| formula | symmetry | system | theory | density of states within about 0.4 eV of the Fermi energy [states/eV per atom] |
|---|---|---|---|---|
| Ta4NbV3C8 | Pmm2 | B substituting for C (site 4 of 6), 1 in 16 | r²SCAN+SOC | 0.398 |
| Sr₂Ca₃Zn₂ | P1̄ | neutral Ca-site vacancy (4-fold site), periodic cell with 35 atoms | r2SCAN | 1.038 |
| SrRu2P2 | I4/mmm | Cu substituting for Ru, 1 in 10 | r2SCAN | 0.346 |
| Hf₂Nb₂Ti₃C₇ | R3̄m | B on the C site (next to 3 Hf and 3 Nb), dopant: B, 4.76% | mBEEF | 0.205 |